formula, space group, case, functional, remark, result
Li2UTe3(010) surface, No. 12, 6.4 Å film, HSE06, -, electron affinity 4.11 eV
V8Ga2PbSi, No. 139, -, PBEsol, -, formation energy -0.14 eV/atom
germanium monophosphide, No. 164, "2D sheet, 4 layers", rev-vdW-DF2, -, mean distance to the nearest neighbour 2.372 Å; height between the outermost atoms 25.51 Å; mean spacing of the layers 6.975 Å
Au2Ag7, P-62m, -, EAM (force field), without LO-TO splitting, highest zone-center phonon frequency 160 cm-1
tetragonal CrB, I41/amd, "(100) surface, 5.8 Å film", PBEsol, -, mean distance to the nearest neighbour 1.923 Å; distance between the film's outermost nuclei 4.359 Å; shortest distance between two atoms 1.725 Å
LuBiO3, No. 161, -, HISS, -, calculated band gap 4.97 eV
Ru3Co6Cu5, P3m1, -, LDA, doubtful, density of states within about 0.4 eV of the Fermi level 1.032 states/eV per atom; spin polarisation near the Fermi level -18.83 %; largest spin moment on one atom 1.534 μB
Ca2Ta2O7, C2/m, "V substituting for Ta, 1 in 6", HSE06, -, calculated widest gap near the Fermi level 5.093 eV; calculated gap between filled and empty levels 5.093 eV